DFT results

[r2SCAN] MgO in Fm-3m, Cl on O's site: Bader charge of the Cl atom in charge state +1 = -0.95 e
[r2SCAN] 4H-SiC in P63mc, interstitial Cl: Bader charge of the Cl atom in charge state +1 = -0.60 e, Bader charge of the Cl atom in charge state 0 = -0.65 e, Bader charge of the Cl atom in charge state -1 = -0.62 e